Q: What does r2SCAN meta-GGA give for Cr3RhN (Pm-3m)?
A: The absorption of a small sphere in water (400 to 700 nm) is 15 μm²/μm³ and the absorption of a small sphere in water (700 to 1350 nm) is 4.6 μm²/μm³.